Computed values

r2SCAN gives K2OsO4 (potassium osmium oxide) (I4/mmm) a shear modulus of 44 GPa and a Young's modulus of 114 GPa.
HSE06 predicts that InGa2F9 (indium gallium fluoride) (P321) has a calculated band gap of 6.9 eV.